Si(100)-(2×1), with one H on each dimer atom, etch step (*Si)2(*SiH)Si(NH2) + H2O(g) → (*Si)2Si(NH2)(OH) + *SiH2 (H2O breaking the Si-Si dimer bond), 1.18 nm² cell by r2SCAN+rVV10 => length of the new Si-O bond in the product 1.66 Å, length of the new Si-H bond in the product 1.48 Å
α-cristobalite SiO<sub>2</sub>(101) surface with 4.9 single silanols/nm², etch step (*O)3Si(CF3) + H2O(g) → (*O)3Si(OH) + CHF3(g) (H2O replacing CF3), 1.63 nm² supercell by r2SCAN+rVV10 => length of the new Si-O bond in the product 1.63 Å